DFT results

With LDA (VWN), we obtain for 1T-NbSe₂ an electronic density of states near the Fermi level (within about 0.4 eV) of 0.542 states/eV per atom.

With DFT-PBE, we obtain for an O dopant on a N site in Ta₂CN (No. 51) (1 in 8) an electronic density of states near the Fermi level (within about 0.4 eV) of 0.417 states/eV per atom.

With DFT (LDA), we obtain for a Sb dopant on a Si site (site 5 of 5) in Si₄C (No. 119) (6.25% Sb) an electronic density of states near the Fermi level (within about 0.4 eV) of 0.147 states/eV per atom.

Calculations on NbTiN₂ (No. 123) with LDA (VWN) yield an electronic density of states near the Fermi level (within about 0.4 eV) of 0.450 states/eV per atom.

With DFT-PBE, we obtain for TaCrS₄ (No. 187) an electronic density of states near the Fermi level (within about 0.4 eV) of 0.433 states/eV per atom.

With DFT-PBEsol, we obtain for FeThB₄ (No. 65) an electronic density of states near the Fermi level (within about 0.4 eV) of 0.385 states/eV per atom, a DOS spin polarization near E_F of -2.45 % and a maximum spin magnetic moment on a single atom of 0.342 Bohr magnetons.

With DFT (LDA), we obtain for Fe₂Mn₂NaKAs₄ (No. 35) an electronic density of states near the Fermi level (within about 0.4 eV) of 0.746 states/eV per atom, a DOS spin polarization near E_F of -35.68 % and a maximum spin magnetic moment on a single atom of 1.489 Bohr magnetons.

Calculations on W₂TiCN₂ (No. 187) with rev-vdW-DF2 yield an electronic density of states near the Fermi level (within about 0.4 eV) of 0.242 states/eV per atom.